Calculated properties

[r2SCAN+rVV10] otherwise H-covered Si(110), reaction Si3H8(g) → SiH(SiH3)2* + H* (dissociative adsorption) at two top atoms that surface each other across a trough (bare Si and bare Si), 1.25 nm² cell (remark: this method missed its lab check on barriers; the saddle may be that of another motion): energy barrier measured from the adsorbed state = 0.02 eV, ΔE‡ measured from the infinitely separated reactants = -0.32 eV, backward reaction barrier = 2.26 eV, effective energy barrier (largest climb from any state to any later state on the path) = 0.02 eV
[optB88-vdW//r2SCAN+rVV10] a-SiO2 with a surface OH coverage of 4.1 per nm², reaction Ru(chd)(CO)3 → Ru(chd)(CO)2* + CO (Ru(chd)(CO)3 = tricarbonyl(1,3-cyclohexadiene)ruthenium), 1.45 nm² cell (remark: r2SCAN+rVV10 missed its lab check on barriers; a lower path may exist; one patch of a glass that a learned potential made; the slab has a lower form): reaction barrier from the adsorbed state = 1.75 eV, transition-state level, with the zero of energy at the separated reactants = 0.58 eV